[r2SCAN meta-GGA] Co3 Ru2, (001)-oriented film, roughly 13 Å in thickness, a {110} face of the cubic parent, outermost ruthenium substituted with copper: computed band gap = 0.00 eV